PBEsol gives Ge diffusion along the fcc Cu Σ3[1-10](111) STGB (remark: the same calculation in r2SCAN missed its lab check) an energy of the substitutional Ge above the most stable state of Ge there of 0.00 eV and an energy of the pair of substitutional Ge and a vacancy on Cu sites above the most stable state of Ge there of 1.05 eV.